DFT results

* Ti2PbO [P63/mmc]: r²SCAN atomic volume 15 Å³/atom
* trigonal Ba3MgZn2O6 [P3_112]: r²SCAN modulus of rigidity 39 GPa, modulus of elasticity in tension 102 GPa
* cubic CsAu [Fm-3m], (110) face: r²SCAN+rVV10 γ_surf 0.2 J m-2
* monoclinic AgZn2InS4 [Pc]: HSE E_form -0.8 eV per atom
* cubic K3La(O2)3 [P2_13]: HSEsol calculated minimum direct band gap 5.27 eV, mass density 3.80 g/cm3
* cubic LiSiB [F-43m], elements: metals: r²SCAN E_form of the lowest-energy stoichiometric antisite pair 2.48 eV
* hexagonal TiMo2In2C2 [P6_3/mmc]: r²SCAN modulus of rigidity 86 GPa, modulus of elasticity in tension 220 GPa
* InReN2 [I-42d]: r²SCAN calculated band gap 0.0 eV
* cubic Fe2Al3Si [Fd-3m]: r²SCAN E_form -0.3 eV per atom
* trigonal Zr2GeSeS4 [P3m1], (01-18) face: r²SCAN (remark: may be polar) γ_surf 0.4 J m-2
* tetragonal Zr2TaSi2 [P4/mbm]: GGA-PBEsol net magnetic moment μ 0.0 μB per atom
* rhombohedral PdAl2 [R3], NM calculation: r²SCAN atomic volume 16 Å³/atom